Computed values

Rb6HgS4 [P6_3mc, hexagonal], P_S defect (8-fold site), 1 out of 16 by r²SCAN+rVV10 (remark: doubtful: it includes the strain energy of another functional's geometry) → ΔE_sub 2.96 eV
Mg2ScZn [I4/mmm, tetragonal], Ta_Sc defect, 1 out of 10 by PET-OMAD-S (machine-learned potential) → ΔE_sub 1.68 eV
Cu2SnTe3 [Cm, monoclinic], Mg_Cu defect, 1 out of 10 by PET-OMAD-S (machine-learned potential) → ΔE_sub -1.10 eV
GaB4P4Sb [I-4, tetragonal], C_P defect, 1 out of 16 by MS1 (remark: doubtful: it includes the strain energy of another functional's geometry) → ΔE_sub 2.70 eV
Co4B6O13 [I-43m, cubic], Cu_Co defect, 1 out of 8 by r²SCAN+rVV10 (remark: not the ground state) → ΔE_sub 1.31 eV
MgTi4InC2 [P-6m2, hexagonal], Au_Mg defect, 1 out of 4 by PET-MAD-S 1.6 (machine-learned potential) → ΔE_sub -1.09 eV
Ca3GeS4 [Pmm2, orthorhombic], P_S defect (next to 2 Ca and 4 Ge), 1 out of 16 by AM05 (remark: doubtful: it includes the strain energy of another functional's geometry) → ΔE_sub 1.84 eV
Mo3Ir [Pm-3n, cubic], Ga_Ir defect, 1 out of 8 by AM05 (remark: doubtful: it includes the strain energy of another functional's geometry) → ΔE_sub -0.40 eV
Ti5GeSb2 [C2/c, monoclinic], Si_Ge defect, 1 out of 4 by SG4 (remark: doubtful: it includes the strain energy of another functional's geometry) → ΔE_sub -0.35 eV
MnPdTe [R3m], Fe substituting for Mn, 1 in 8 by rMS-RPBEl (remark: doubtful: it includes the strain energy of another functional's geometry) → ΔE_sub 1.11 eV
Co2HfSi2 [I4/mmm, tetragonal], Zn_Co defect, 1 out of 10 by SevenNet-0 (machine-learned potential) → ΔE_sub 1.46 eV
Ca2Au3Bi [P6/mmm], Sc substituting for Ca (next to 12 Au and 2 Ca), 1 in 12 by r²SCAN+D3(BJ) (remark: doubtful: it includes the strain energy of another functional's geometry) → ΔE_sub 0.28 eV
Nb3S [C2, monoclinic], Ta_Nb defect (4-fold site), 1 out of 24 by DFT (PBEsol) → ΔE_sub 0.33 eV
SrTa3O6 [R3m, rhombohedral], W_Ta defect, 1 out of 15 by r2SCAN meta-GGA → ΔE_sub 2.20 eV
ordered Mg0.75Cd0.25Te [P-4m2, tetragonal], I_Te defect (next to 2 Cd and 2 Mg), 1 out of 16 by r2SCAN meta-GGA → ΔE_sub 1.43 eV
Na6CdGe2 [C2/m, monoclinic], Al_Cd defect, 1 out of 4 by DFT-LDA (remark: doubtful: it includes the strain energy of another functional's geometry) → ΔE_sub 0.45 eV